compound & symmetry & case & experimental value & method & remark & result \\
\hline
Mg14YSn & Amm2 & neutral Mg vacancy (site 4 of 7), 32-atom cell, from the pure elements & - & HSE & doubtful: it includes the strain energy of another functional's geometry & formation energy 0.96 eV \\
MoVPtWSe₈ & P2, no. 3 & - & - & rev-vdW-DF2 & - & formation enthalpy -0.45 eV atom⁻¹ \\
Ir₂Zn₂B & P4/mbm, no. 127 & - & - & r²SCAN & - & density of states N(E) averaged over approximately EF ± 0.2 eV 0.378 states/eV per atom \\
A15 Mo₃Sn & Pm3̄n, no. 223 & Zr_{Mo}, 1 in 24 & - & SOGGA & - & density of states N(E) averaged over approximately EF ± 0.4 eV 0.552 states/eV per atom \\
Ti8SiC3 & R-3m & Zr substituting for Ti (3-fold site), 1 in 16 & - & HSE & - & density of states N(E) averaged over approximately EF ± 0.4 eV 0.422 states/eV per atom \\
Hf₄CN₂ & I4̄m2, no. 119 & Cl_{N} (site 1 of 2), 1 in 10 & - & revTPSS & - & density of states N(E) averaged over approximately EF ± 0.4 eV 0.466 states/eV per atom \\
Hf2Pt9Bi & P4/mmm & neutral Pt vacancy (site 2 of 4), 24-atom cell, from the pure elements & - & HSE & doubtful: it includes the strain energy of another functional's geometry & formation energy 2.36 eV \\
Pd₂AgGa(110) surface & P4/mmm, no. 123 & 6.2 Å film & - & HSE12s & doubtful: it includes the strain energy of another functional's geometry & surface energy σ 1.02 J/m² \\
CsVO₃ (cesium metavanadate) & Pbcm, no. 57 & - & optical gap 3.37 eV (powder, indirect transition, Tauc plot) & TASK & - & calculated Eg 3.78 eV \\
Fe₃Co₄Ni₅ & P2/m, no. 10 & Fe_{Co}× (next to 1 Co, 4 Fe and 7 Ni), 24-atom cell & - & HSE & - & density of states N(E) averaged over approximately EF ± 0.4 eV 0.320 states/eV per atom; DOS spin polarization near EF -36.98 %; net magnetic moment of the simulation cell (spin only) 40.72 μB; largest local magnetic moment (spin contribution) 3.280 μB \\
Sr₄MnSnO₈ & P4/mmm, no. 123 & Se_{O} (next to 1 Sn), 1 in 16 & - & v2-sregTM & not the ground state & density of states N(E) averaged over approximately EF ± 0.4 eV 0.228 states/eV per atom; DOS spin polarization near EF 36.78 %; net magnetic moment of the simulation cell (spin only) 6.032 μB; largest local magnetic moment (spin contribution) 2.661 μB \\
In₂GeSiO₇ & Cm, no. 8 & V_{Ge}×, 44-atom cell & - & HSE & - & calculated largest energy gap near the Fermi level 2.791 eV; calculated energy gap between occupied and unoccupied states 2.791 eV; net magnetic moment of the simulation cell (spin only) 4 μB; largest local magnetic moment (spin contribution) 0.933 μB \\